Simulation summary

| formula | symmetry | method | C13 [GPa] | C33 [GPa] | C44 [GPa] | isotropic Poisson ratio (VRH) | polycrystalline longitudinal sound velocity [km/s] | polycrystalline transverse sound velocity [km/s] |
|---|---|---|---|---|---|---|---|---|
| tetragonal HfTaB2 | P4/mmm, no. 123 | PBEsol | 79.46 | 515.4 | 103.2 | 0.245 | 5.710 | 3.317 |